the first transition state in the aqueous cleavage of the Y-O bond of Y(OH)2(H2O)-OSi(OH)3 (a cluster model of a silicate of Y) by F⁻, 3 further explicit waters, etchant at 1 mol/L, a path on which the metal first binds the new group; at this point: Y-F forms; ωB97M-V/SMD//B3LYP-D4; forming-bond Y–F Wiberg index: 0.13